Simulation summary

| formula | symmetry | case | functional | mean in-plane tensile surface stress [N/m] |
|---|---|---|---|---|
| Au2HfIn(111) surface | No. 225 | terminated by a half layer of In, with Au beneath | DFT-r2SCAN | 2.5 |
| Na3Ca3InP4(21-30) surface | No. 186 | terminated by Na (out of NaCa), with Ca, Na (out of NaInP), P, P, NaCa, P, InP (out of NaInP), Ca (out of NaCa) and NaCa beneath | DFT-r2SCAN | -0.1 |
| FePd7(110) surface | No. 225 | terminated by a half layer of Pd, with FePd3 beneath | DFT-r2SCAN | 1.3 |
| Co2AlSi2 | P-3m1 | (01-11) surface, ending in Si over Co | DFT-r2SCAN | 1.4 |